DFT results

At the vdW-DF3-opt2 level, CH3Cl [Cmc21, #36] (P = 6 GPa) shows a volume per atom of 9 Å³ per atom.

At the GFN1-xTB (tight binding) level, TiPt7 [I4/mmm] (-0.5% biaxial strain in the (001) plane) shows a volume per atom of 17 Å³ per atom.

At the r2SCAN level, ordered Sr0.75Ca0.25NiO2 [Pm, #6] shows a volume per atom of 13 Å³ per atom.

According to PBEsol, HgAg2SiS2Se2 [Fmm2, #42] has a volume per atom of 23 Å³ per atom.